Computed values

At the HSE06, as a correction to r²SCAN+rVV10 level, a (100)-oriented Cu2SnSeS2 surface (space group No. 36) (remark: about 0.3 eV more on a face of like energy) shows an ionization energy I from DFT-HSE06 of 5.39 eV and a HSE06 electron affinity of the most stable surface of 4.52 eV.